{"formula": "CrPt5", "case": "(010) thin film, about 12 Å thick, with Ni for the outermost Pt", "xc": "DFT-r2SCAN", "remark": "doubtful", "work function φ [eV]": 4.35}
{"formula": "trigonal CuGaMg3PdY3", "sg": "P3", "xc": "DFT-HSE06", "DOS near E_F (about ±0.4 eV) [states/eV per atom]": 0.601}
{"formula": "orthorhombic Ir2MoTi3 (100) surface", "sg": "Cmmm", "case": "4.4 Å film", "xc": "SG4", "DOS near E_F (about ±0.2 eV) [states/eV per atom]": 0.964}
{"formula": "orthorhombic AuCa2Pt", "sg": "Amm2", "xc": "r2SCAN+D3(BJ)-ATM", "computed VBM–CBM gap [eV]": 0.00}